First-principles data

formula	symmetry	case	functional	remark	result
InN7Sc5Y	R3m, rhombohedral	-	r2SCAN	-	lattice parameter a 3.247 Å; unit cell dimension c 55.27 Å
AgZn2Zr3	P4/mmm, tetragonal	-	r2SCAN	-	lattice parameter a 3.286 Å; unit cell dimension c 10.52 Å
IrRh4	I4/m, tetragonal	-	r2SCAN	-	lattice parameter a 6.022 Å; unit cell dimension c 3.806 Å; ρ 14.53 g/cm^3; mean nearest-neighbour (NN) spacing 2.681 Å; shortest interatomic contact 2.679 Å
Al2Pd	Fm-3m, cubic	Pb-for-Al substitution (PbAl), 6.25% Pb doping	r2SCAN	-	lattice parameter a 5.955 Å; average distance from the impurity site to the 4 nearest atoms 2.685 Å; ΔV/V (per-atom volumes) 2.721 %
In7GaTe2Se6	Pm	-	r²SCAN+D3(BJ)	-	lattice parameter a 7.050 Å; b-axis lattice constant 4.065 Å; unit cell dimension c 16.99 Å
LiNbO3-type LiO3U	-	-	PBEsol	-	lattice parameter a 5.412 Å; unit cell dimension c 14.88 Å; ρ 7.735 g/cm^3; mean nearest-neighbour (NN) spacing 2.000 Å; shortest interatomic contact 1.964 Å
Br4Cl2Rb2Te	I4/m, tetragonal	S-for-Te substitution (STe), on 1 of 4 sublattice sites	PBEsol	-	lattice parameter a 7.426 Å; unit cell dimension c 10.42 Å; average distance from the impurity site to the 6 nearest atoms 2.430 Å; ΔV/V (per-atom volumes) -2.617 %
Ge5Si2Sn5	Pm, monoclinic	Bi-for-Ge substitution (BiGe) (next to 1 Ge and 3 Sn), on 1 of 10 sublattice sites	r2SCAN	-	lattice parameter a 7.454 Å; b-axis lattice constant 4.315 Å; unit cell dimension c 10.51 Å; average distance from the impurity site to the 4 nearest atoms 2.861 Å; ΔV/V (per-atom volumes) 3.468 %
AsLa6P2Te3	P-1, triclinic	-	r2SCAN	-	lattice parameter a 4.397 Å; b-axis lattice constant 9.023 Å; unit cell dimension c 10.04 Å
Cd3S2Te	Fdd2, orthorhombic	I-for-Te substitution (ITe), on 1 of 4 sublattice sites	r2SCAN	-	lattice parameter a 8.697 Å; b-axis lattice constant 26.12 Å; unit cell dimension c 12.23 Å; average distance from the impurity site to the 4 nearest atoms 3.051 Å; ΔV/V (per-atom volumes) 2.219 %
CuPt2	Cmcm, orthorhombic	-	r2SCAN	-	lattice parameter a 3.783 Å; b-axis lattice constant 11.57 Å; unit cell dimension c 3.882 Å; ρ 17.74 g/cm^3; mean nearest-neighbour (NN) spacing 2.660 Å; shortest interatomic contact 2.649 Å
Ag5Sc	P4/mmm, tetragonal	-	r2SCAN	-	lattice parameter a 3.458 Å; unit cell dimension c 9.090 Å
AlMg5Sc6	Cmmm, orthorhombic	Ag-for-Mg substitution (AgMg) (next to 6 Mg and 8 Sc), on 1 of 15 sublattice sites	r2SCAN	-	lattice parameter a 5.009 Å; b-axis lattice constant 15.05 Å; unit cell dimension c 7.076 Å; average distance from the impurity site to the 14 nearest atoms 3.275 Å; ΔV/V (per-atom volumes) -1.063 %
Bi8Se3	C2/m, monoclinic	-	rVV10	-	lattice parameter a 7.738 Å; b-axis lattice constant 4.455 Å; unit cell dimension c 21.66 Å
Mo3ReS6Te2	P1, triclinic	As-for-S substitution (AsS) (site 6 of 6), on 1 of 12 sublattice sites	r²SCAN+D3(BJ)	-	lattice parameter a 3.245 Å; b-axis lattice constant 5.609 Å; unit cell dimension c 13.44 Å; average distance from the impurity site to the 3 nearest atoms 2.544 Å; ΔV/V (per-atom volumes) 0.448 %
BaS4Sr3	P4/mmm, tetragonal	-	r2SCAN	-	lattice parameter a 4.353 Å; unit cell dimension c 12.28 Å
SSeTe2Zn4	R3m, rhombohedral	Hg-for-Zn substitution (HgZn) (next to 3 S and 1 Te), on 1 of 16 sublattice sites	r2SCAN	-	lattice parameter a 4.149 Å; unit cell dimension c 40.49 Å; average distance from the impurity site to the 4 nearest atoms 2.675 Å; ΔV/V (per-atom volumes) 1.504 %
K3Cu3As2	R-3m	-	r2SCAN	-	lattice parameter a 5.742 Å; unit cell dimension c 20.53 Å
Co7V	Fm-3m, cubic	-	r2SCAN	doubtful	lattice parameter a 7.062 Å
AlAs6Ga6P	R3m, rhombohedral	-	r2SCAN	-	lattice parameter a 3.987 Å; unit cell dimension c 68.39 Å
CuPd3Se6	R3, rhombohedral	Ni-for-Pd substitution (NiPd) (site 1 of 3), on 1 of 12 sublattice sites	r2SCAN	-	lattice parameter a 6.412 Å; unit cell dimension c 16.70 Å; average distance from the impurity site to the 6 nearest atoms 2.437 Å; ΔV/V (per-atom volumes) -1.012 %
H2HfTe	R3m, rhombohedral	As-for-Te substitution (AsTe), on 1 of 16 sublattice sites	r2SCAN	-	lattice parameter a 3.571 Å; unit cell dimension c 14.88 Å; average distance from the impurity site to the 11 nearest atoms 2.917 Å; ΔV/V (per-atom volumes) -0.985 %
Ba4O6Rh	I4/mmm, tetragonal	-	r2SCAN	-	lattice parameter a 3.985 Å; unit cell dimension c 24.23 Å
NO2Zr8	P-3m1, trigonal	-	r2SCAN	-	lattice parameter a 6.806 Å; unit cell dimension c 5.092 Å; ρ 6.307 g/cm^3; mean nearest-neighbour (NN) spacing 2.144 Å; shortest interatomic contact 2.082 Å
Mg2Pd3Sn2	R3m, rhombohedral	Li-for-Pd substitution (LiPd) (site 2 of 3), on 1 of 12 sublattice sites	r2SCAN	-	lattice parameter a 4.530 Å; unit cell dimension c 21.84 Å; average distance from the impurity site to the 11 nearest atoms 2.886 Å; ΔV/V (per-atom volumes) 0.464 %
AsBi2Zr6	P31m, trigonal	In-for-Bi substitution (InBi), on 1 of 6 sublattice sites	r2SCAN	-	lattice parameter a 7.704 Å; unit cell dimension c 3.928 Å; average distance from the impurity site to the 9 nearest atoms 3.034 Å; ΔV/V (per-atom volumes) -0.516 %
La2IrSn8	Cmmm	Bi substituting for Sn (site 2 of 3), 1 in 24	r2SCAN	-	lattice parameter a 6.754 Å; b-axis lattice constant 6.761 Å; unit cell dimension c 12.51 Å; average distance from the impurity site to the 12 nearest atoms 3.414 Å; ΔV/V (per-atom volumes) 0.627 %
Ca2TiPd3Sb4	P-4m2	-	r2SCAN	-	lattice parameter a 4.445 Å; unit cell dimension c 11.59 Å
PtAgCuAl9	P4mm	-	r2SCAN	-	lattice parameter a 2.814 Å; unit cell dimension c 23.30 Å
LaRhSn5	P4/mmm, tetragonal	-	r2SCAN	doubtful: the cell's symmetry or starting geometry may have kept it from a lower structure	lattice parameter a 4.710 Å; unit cell dimension c 7.822 Å
Mo2NbReTe8	Pmm2, orthorhombic	Se-for-Te substitution (SeTe) (site 4 of 4), on 1 of 32 sublattice sites	r²SCAN+rVV10	-	lattice parameter a 3.554 Å; b-axis lattice constant 14.18 Å; unit cell dimension c 6.132 Å; average distance from the impurity site to the 3 nearest atoms 2.546 Å; ΔV/V (per-atom volumes) -0.531 %
L12 AuCu3	-	Co-for-Cu substitution (CoCu), on 1 of 24 sublattice sites	r2SCAN	-	lattice parameter a 3.738 Å; average distance from the impurity site to the 12 nearest atoms 2.645 Å; ΔV/V (per-atom volumes) 0.133 %